Sc2CrC2 (space group No. 12) by r2SCAN meta-GGA -> average distance between Cr and its 3 nearest neighbours 1.891 Å